## rhombohedral ZnBi2F12 (R-3, No. 148)
r2SCAN+rVV10 results
density: 5.91 g/cm³
cohesive energy: 3.30 eV/atom

## Li2Mg2W2O9 (P-3c1)
DFT-r2SCAN results
density: 5.95 g/cm³
energy above competing phases: 10 meV/atom
cohesive energy: 5.79 eV/atom

## pyrite-type CdSe2 (Pa-3)
r2SCAN+rVV10 results
density: 6.14 g/cm³
energy above competing phases: 18 meV/atom
cohesive energy: 2.71 eV/atom

## orthorhombic NiWB (Cmcm, No. 63), non-spin-polarized
DFT-r2SCAN results
density: 13.49 g/cm³
cohesive energy: 6.55 eV/atom
states at Fermi level: 0.487 per eV per atom

## TaNb2Au2C2 (R-3m)
DFT-r2SCAN results
density: 12.93 g/cm³
energy above competing phases: 19 meV/atom
cohesive energy: 6.60 eV/atom
states at Fermi level: 0.41 per eV per atom

## monoclinic Al4W29TiBaGe2B32 (Cm, No. 8)
DFT-r2SCAN results
density: 13.07 g/cm³
energy above competing phases: 26 meV/atom
cohesive energy: 7.03 eV/atom
states at Fermi level: 0.28 per eV per atom

## D022 Al3Ta
DFT-r2SCAN results
density: 6.95 g/cm³
energy above competing phases: -119 meV/atom
cohesive energy: 5.05 eV/atom
states at Fermi level: 0.16 per eV per atom
lab value: density = 7.02 g/cm³ (given as specific gravity), cohesive energy = 4.79 eV per atom (DO22, derived from heat of formation)

## LiNi5Sn3 (P6322)
DFT-r2SCAN results
density: 8.69 g/cm³
energy above competing phases: 63 meV/atom
cohesive energy: 4.01 eV/atom
states at Fermi level: 0.36 per eV per atom